Simulation summary

At the DFT-r2SCAN level, the Y-Au-Al compound YAuAl in Pnma shows a spin polarization of the current (negative for minority spin) of 0.0 %, a ħω_p (minimum over directions) of 2.80 eV, a maximum plasma frequency over all directions of 4.52 eV, a resistivity–MFP product of 18.4 10⁻¹⁶ Ω m², a resistivity–mean free path product along the most favorable axis of 11.3 10⁻¹⁶ Ω m² and a resistivity scaling figure of merit ρ0 × λ (worst axis) of 28.2 10⁻¹⁶ Ω m².